Formula & Case & Functional & Remark & Result \\
\hline
amorphous SiO2 with 4.1 OH/nm² & reaction O-H* + Ru(cymene)(chd) → O-Ru(cymene)(chd·H)* (Ru(cymene)(chd) = (1,3-cyclohexadiene)(p-cymene)ruthenium) at a full inhibitor layer of (dimethylamino)trimethylsilane (bound by SiMe3(NMe2) + H* → SiC3H9* + C2H7N; 2.8 per nm²), 1.45 nm² cell, gas at 10 Pa & transition-state theory on rev-vdW-DF2//r2SCAN+rVV10 & not checked against measurements; a spectator ligand has slipped on or left its metal; one patch of a glass that a learned potential made; the slab has a lower form; with estimated vibrations & Arrhenius activation energy of the reaction from the adsorbed state at 250 °C 3.12 eV; base-10 logarithm of the unimolecular rate constant from the adsorbed state in s⁻¹ at 250 °C -18.1; log10 of the reverse rate constant in s⁻¹ at 250 °C 5.2; log10 of the site-normalized forward reaction rate in s⁻¹ at 250 °C, treating the reaction as irreversible -28.4 \\
clean Ru(0001) & reaction HfCp2Cl2 → Hf(C5H5)2Cl* + Cl* (HfCp2Cl2 = dichlorobis(cyclopentadienyl)hafnium) at a full inhibitor layer of acetic acid (bound by AcOH → C2H3O2* + ½ H2; 7.6 per nm²), less one molecule per cell,, 1.57 nm² cell, gas at 10 Pa & transition-state theory on r2SCAN+rVV10 & not checked against measurements; an unconfirmed saddle; with estimated vibrations & Arrhenius activation energy of the reaction from the adsorbed state at 250 °C 1.58 eV; log10 of the prefactor of the reaction from the adsorbed state in s⁻¹ at 250 °C 11.6; base-10 logarithm of the unimolecular rate constant from the adsorbed state in s⁻¹ at 250 °C -3.6; log10 of the site-normalized forward reaction rate in s⁻¹ at 250 °C, treating the reaction as irreversible -13.5 \\
clean Cu(111) & reaction C6H6N* + NH3 → aniline + NH2* at a full inhibitor layer of aniline (bound by aniline → C6H6N* + ½ H2; 5.4 per nm²), 1.48 nm² cell, gas at 10 Pa & transition-state theory on optB88-vdW//r2SCAN+rVV10 & r2SCAN+rVV10 missed its lab check on layers' densities and losses; the reference surface relaxed to a lower form & Arrhenius activation energy of the reaction from the adsorbed state at 250 °C 0.61 eV; base-10 logarithm of the unimolecular rate constant from the adsorbed state in s⁻¹ at 250 °C 8.4; log10 of the reverse rate constant in s⁻¹ at 250 °C 4.2; activation energy from the local Arrhenius slope for gaseous product desorption at 250 °C 0.63 eV; base-10 logarithm of the product desorption rate constant in s⁻¹ at 250 °C 11.5; base-10 logarithm of the reactive sticking coefficient, 250 °C -9.2 \\
amorphous Al2O3 with 7.2 OH per nm² & reaction O-H* + MoCl5 → O-MoCl4* + HCl at a full inhibitor layer of hexafluoroacetylacetone (enol) (bound by Hhfac + OH* → C5HO2F6* + H2O; 2.7 per nm²), less one molecule per cell,, 1.11 nm² cell, gas at 10 Pa & transition-state theory on HSE06-D3(BJ)//r2SCAN+rVV10 & not checked against measurements; one patch of a glass that a learned potential made; the slab has a lower form; with estimated vibrations & Arrhenius activation energy of the reaction from the adsorbed state at 400 °C 0.61 eV; base-10 logarithm of the unimolecular rate constant from the adsorbed state in s⁻¹ at 400 °C 8.7; base-10 logarithm of the reactive sticking coefficient, 400 °C -4.7 \\
clean W(110) & reaction HfI4 → HfI3* + I* at a full inhibitor layer of trimethoxy(propyl)silane (bound by Si(nPr)(OMe)3 → SiC5H13O2* + CH2O* + ½ H2; 2.0 per nm²), less one molecule per cell,, 1.48 nm² cell, gas at 10 Pa & transition-state theory on optB88-vdW//r2SCAN+rVV10 & not checked against measurements; its electronic state is in doubt; the reference layer relaxed to a lower form; with estimated vibrations & Arrhenius activation energy of the reaction from the adsorbed state at 250 °C 0.30 eV; base-10 logarithm of the unimolecular rate constant from the adsorbed state in s⁻¹ at 250 °C 10.2; log10 of the reverse rate constant in s⁻¹ at 250 °C 12.5; log10 of the site-normalized forward reaction rate in s⁻¹ at 250 °C, treating the reaction as irreversible 3.9 \\
β-Si3N4(0001) slab carrying 6.0 OH and 6.0 NH surface groups per nm² & reaction O-H* + Hf(MeCp)2Me2 → O-Hf(MeCp)2Me* + CH4 (Hf(MeCp)2Me2 = dimethylbis(methylcyclopentadienyl)hafnium), 1.50 nm² cell, gas at 10 Pa & transition-state theory on rev-vdW-DF2//r2SCAN+rVV10 & this method missed its lab check on sticking probabilities; the slab has a lower form & Arrhenius activation energy of the reaction from the adsorbed state at 250 °C 0.35 eV; base-10 logarithm of the unimolecular rate constant from the adsorbed state in s⁻¹ at 250 °C 9.0; log10 of the reverse rate constant in s⁻¹ at 250 °C -9.0; base-10 logarithm of the reactive sticking coefficient, 250 °C -3.8 \\
bare TiN(100) surface & reaction Mo(PhEt)2 → C16H19Mo* + H* (by C-H scission, on the surface's metal atoms; Mo(PhEt)2 = bis(ethylbenzene)molybdenum), 1.16 nm² cell, gas at 10 Pa & transition-state theory on optB88-vdW//r2SCAN+rVV10 & r2SCAN+rVV10 missed its lab check on sticking probabilities; crowded by its periodic images & Arrhenius activation energy of the reaction from the adsorbed state at 250 °C 1.07 eV; base-10 logarithm of the unimolecular rate constant from the adsorbed state in s⁻¹ at 250 °C 2.1 \\